We ran HSE06-D3(BJ)//r2SCAN+rVV10 on the reaction Ge2H6(g) → GeH3* + GeH3* (dissociative adsorption; the two halves go to facing atoms of two dimer rows) at whichever two nearby dimer atoms give the lowest path (bare Si and bare Si) on clean Si(001)-2×1, strained by −1.5% in its plane (2.29 nm² cell) (remark: r2SCAN+rVV10 missed its lab check on barriers; a state with two lone dangling bonds may have a lower, spin-polarized form) and found that its Ea from the adsorbed state is 0.55 eV, its ETS relative to separated reactants is -0.32 eV and its reverse barrier height Eb,rev is 1.96 eV.
We ran r2SCAN+rVV10 on the reaction C3H7Cl2Si* + H2 → C3H8Cl2Si + H* at a full inhibitor layer of trichloro(propyl)silane (bound by Si(nPr)Cl3 + H* → SiC3H7Cl2* + HCl; 2.6 per nm²) on a-Si₃N₄ slab terminated by NH₂ (4.3 nm⁻²) and NH (4.3 nm⁻²) (1.16 nm² cell) (remark: this method missed its lab check on layers' densities and losses; a higher saddle may lie on the way; its edge-sharing tetrahedra may be unusually reactive; one patch of a glass that a learned potential made; the slab has a lower form) and found that its activation barrier relative to the adsorbed state is 2.02 eV and its ETS relative to the separated reactants is 1.96 eV.